Simulation summary

- Cs2Mg2PAs (space group P4mm): DFT (PBEsol) (remark: doubtful) harmonic mean of the directional hole effective masses 0.742 m₀
- SnPtS4 (space group P-3m1, no. 164): AK13 harmonic mean of the directional hole effective masses 1.163 m₀
- Cs2Pd2PtSe4 (space group Fmmm): DFT (PBEsol) (remark: doubtful) harmonic mean of the directional hole effective masses 1.851 m₀
- PbSc2S4 (space group R-3m, no. 166): r2SCAN+rVV10 harmonic mean of the directional hole effective masses 1.014 m₀
- Be4ZnSe5 (space group R3m, no. 160): PBEsol+U harmonic mean of the directional hole effective masses 0.439 m₀
- CsNa2TlCl4 (space group P2/m, no. 10): DFT (PBEsol) harmonic mean of the directional hole effective masses 1.354 m₀, modulus of rigidity (Hill average) 9.59 GPa, isotropic Young's modulus in the Voigt–Reuss–Hill (VRH) scheme 24.93 GPa, Voigt-Reuss-Hill Poisson ratio ν_VRH 0.299, longitudinal sound speed in the polycrystalline material 2.958 km/s
- Li4NI (space group P4/nmm, no. 129): DFT-LDA (remark: doubtful: the gap is so narrow that the bands may be inverted) harmonic mean of the directional hole effective masses 0.889 m₀
- AgAlSnS4 (space group I-4): BEEF-vdW harmonic mean of the directional hole effective masses 1.913 m₀
- Cd2MgCaSe4 (space group P2/m, no. 10): r2SCAN meta-GGA harmonic mean of the directional hole effective masses 0.483 m₀
- SrZnSb (space group C2/m, no. 12): DFT (PBEsol) harmonic mean of the directional hole effective masses 0.290 m₀, modulus of rigidity (Hill average) 19.44 GPa, isotropic Young's modulus in the Voigt–Reuss–Hill (VRH) scheme 50.44 GPa, Voigt-Reuss-Hill Poisson ratio ν_VRH 0.297, longitudinal sound speed in the polycrystalline material 3.557 km/s
- SrCd4Se2S3 (space group Immm, no. 71): r2SCAN meta-GGA harmonic mean of the directional hole effective masses 0.491 m₀
- LaWN3 (space group Pmc21, no. 26): r2SCAN meta-GGA harmonic mean of the directional hole effective masses 0.782 m₀
- LiBaAlBi2 (space group I-4m2, no. 119): r2SCAN+D3(BJ) (remark: doubtful: the gap is so narrow that the bands may be inverted) harmonic mean of the directional hole effective masses 0.052 m₀
- HfZrS3Se (space group Pm, no. 6): rVV10 harmonic mean of the directional hole effective masses 0.675 m₀, modulus of rigidity (Hill average) 23.86 GPa, isotropic Young's modulus in the Voigt–Reuss–Hill (VRH) scheme 59.08 GPa, Voigt-Reuss-Hill Poisson ratio ν_VRH 0.238
- Mg3BiClI2 (space group Pm, no. 6): LMBJ (remark: doubtful) harmonic mean of the directional hole effective masses 0.452 m₀
- HgZnSe2 (space group Pmc21, no. 26): HLE17 harmonic mean of the directional hole effective masses 0.240 m₀
- BeZn2CdS4 (space group P-42m): DFT (PBEsol) harmonic mean of the directional hole effective masses 0.408 m₀, modulus of rigidity (Hill average) 32.87 GPa, isotropic Young's modulus in the Voigt–Reuss–Hill (VRH) scheme 86.40 GPa, single-crystal elastic constant C11 107.9 GPa, single-crystal elastic constant C12 64.54 GPa
- ScBiS3 (space group R3c): GLLB-SC harmonic mean of the directional hole effective masses 1.062 m₀
- InCu3S2 (space group C2/m, no. 12): BEEF-vdW harmonic mean of the directional hole effective masses 1.154 m₀
- Lu3ScC2F4 (space group Cm, no. 8): r2SCAN+D3(BJ) (remark: doubtful) harmonic mean of the directional hole effective masses 0.914 m₀
- Cs2LaAgI6 (space group P-3m1): r2SCAN meta-GGA harmonic mean of the directional hole effective masses 1.322 m₀
- Rb2Na4Ag2SO3 (space group Pm, no. 6): r2SCAN meta-GGA (remark: doubtful) harmonic mean of the directional hole effective masses 2.022 m₀
- Mg2LaNbO6 (space group R3, no. 146): r2SCAN meta-GGA harmonic mean of the directional hole effective masses 1.690 m₀
- CaMg2Al2Se6 (space group P1, no. 1): r2SCAN meta-GGA harmonic mean of the directional hole effective masses 1.521 m₀, max. Γ phonon freq. (computed cell) 383.4 cm-1
- CsAcTeSe (space group R3m): r2SCAN meta-GGA (remark: doubtful) harmonic mean of the directional hole effective masses 0.780 m₀
- Cs2ScInTe4 (space group C2, no. 5): DFT (PBEsol) harmonic mean of the directional hole effective masses 0.938 m₀, modulus of rigidity (Hill average) 5.79 GPa, isotropic Young's modulus in the Voigt–Reuss–Hill (VRH) scheme 14.91 GPa, Voigt-Reuss-Hill Poisson ratio ν_VRH 0.288, longitudinal sound speed in the polycrystalline material 2.049 km/s
- La4Ge2Br3Cl (space group Cm, no. 8): rVV10 harmonic mean of the directional hole effective masses 0.838 m₀
- K2TeS2 (space group Cmc21, no. 36): DFT-LDA harmonic mean of the directional hole effective masses 0.380 m₀
- NaScTi2O6 (space group R3): r2SCAN meta-GGA (remark: doubtful) harmonic mean of the directional hole effective masses 2.680 m₀
- KRhTe2 (space group R-3m): BEEF-vdW (remark: doubtful) harmonic mean of the directional hole effective masses 0.635 m₀
- KInC2O6 (space group R-3, no. 148): r2SCAN meta-GGA (remark: doubtful) harmonic mean of the directional hole effective masses 3.554 m₀
- RbKNaTiOF5 (space group Imm2, no. 44): r2SCAN+D3(BJ) harmonic mean of the directional hole effective masses 3.650 m₀, max. Γ phonon freq. (computed cell) 887.1 cm-1